DFT results

With transition-state theory on r2SCAN+rVV10, we obtain for the reaction Si-OH + H2 → Si-H + H2O of one molecule with one Si-OH bond in amorphous SiO2 (OH/Si = 1/6, modeled as Si36O75H6) (attack at Si with 4 O nearest neighbors, breaking a typical 1.61 Å bond to O, which has 1 H and 1 Si as neighbors and a bond angle of 127°) (remark: not checked against measurements; the glass is a bond-switching model; no tunnelling or back reaction) a log10 of the pre-exponential factor in s⁻¹ at 25 °C, including the zero-point contribution of 9.2, a log10 of the rate constant in s⁻¹ from the pre-reaction complex at 400 °C of -9.7, a log₁₀ k_eff (effective rate per bond in s⁻¹, equilibrium with 1 bar gas, 400 °C) of -11.9, a log10 of the pre-exponential factor in s⁻¹ at 400 °C, including the zero-point contribution of 9.2, a log10 of the rate constant in s⁻¹ from the pre-reaction complex at 900 °C of -1.8 and a log₁₀ k_eff (effective rate per bond in s⁻¹, equilibrium with 1 bar gas, 900 °C) of -4.0.

With ωB97M-V//ωB97X-D3(BJ), we obtain for the gas-phase ion-pair formation e⁻ + SiF(NMe2)2 → SiF(NMe2)⁺ + NMe2⁻ + e⁻ (remark: not checked against measurements) a thermodynamic threshold (T = 0 K) of 10.21 eV.